amorphous InGaO_x (In/Ga = 1/2), O atom (neighbours Ga at 1.83 Å (which has 4 O), Ga at 1.86 Å (4 O), In at 2.17 Å (5 O); 2.64 Å from the defect) at an O vacancy (charge 0; the missing O was bonded to 2 In and 2 Ga; nearest metals Ga at 1.5 Å, In at 1.8 Å, In at 2.2 Å, Ga at 2.5 Å and Ga at 3.7 Å) by LAK on r²SCAN geometries (remark: such values missed their lab check; a learned potential made the glass) → NQCC C_Q for ¹⁷O 5.12 MHz, quadrupolar asymmetry parameter ηQ 0.40
amorphous InGaO_x (In/Ga = 2/1), O atom (bonded to 4 In; 2.83 Å from the defect) at interstitial H (charge +1; as a hydroxyl; nearest metals In at 2.5 Å, In at 2.7 Å, Ga at 2.7 Å, In at 2.7 Å and In at 2.9 Å) by r2SCAN (remark: such values missed their lab check; a learned potential made the glass) → NQCC C_Q for ¹⁷O 4.15 MHz, quadrupolar asymmetry parameter ηQ 0.51
amorphous In-Ga oxide (In:Ga = 1:5), O atom (bonded to 1 In and 2 Ga; 2.46 Å from the defect) at an O vacancy holding one H (charge -1; as H on metal; the missing O was bonded to 1 In and 2 Ga; nearest metals Ga at 1.4 Å, Ga at 1.6 Å, In at 2.4 Å, Ga at 2.8 Å and Ga at 3.4 Å) by r2SCAN (remark: such values missed their lab check; a learned potential made the glass; metals trap two of the electrons, and in HSE06 such forms are almost never as stable as charge +1) → NQCC C_Q for ¹⁷O 5.33 MHz, quadrupolar asymmetry parameter ηQ 0.53
non-crystalline In–Ga–Zn oxide with [In]:[Ga]:[Zn] = 1:4:1, O atom (bonded to 3 Ga and 1 Zn; 2.68 Å from the defect) at an O vacancy (charge +2; the missing O was bonded to 1 In, 1 Ga and 1 Zn; nearest metals Zn at 2.2 Å, In at 2.4 Å, Ga at 2.7 Å, Ga at 3.2 Å and Ga at 3.8 Å) by r2SCAN (remark: such values missed their lab check; a learned potential made the glass) → NQCC C_Q for ¹⁷O 2.79 MHz, quadrupolar asymmetry parameter ηQ 0.54